Computed values

Task: estimate the r2SCAN result for cubic Zr8C5 (space group No. 212).
Answer: formation energy from the elements -0.85 eV per atom